HSE gives SrBaN6Cl2 in Pm a density ρ of 3.410 g/cc, an average nearest-neighbor distance of 1.879 Å, a cell length a of 5.509 Å, a cell length b of 4.402 Å, a lattice constant c of 7.775 Å and an angle between the a and c axes of the conventional cell of 101.2 degrees.

In the lab, GaBr2 (phase not stated) shows a density of 3.471 g/cm³. rVV10 predicts that digallium tetrabromide in C2/m has a density ρ of 3.972 g/cc, an average nearest-neighbor distance of 2.414 Å, a cell length a of 9.802 Å, a cell length b of 7.500 Å, a lattice constant c of 5.342 Å and an angle between the a and c axes of the conventional cell of 102.2 degrees.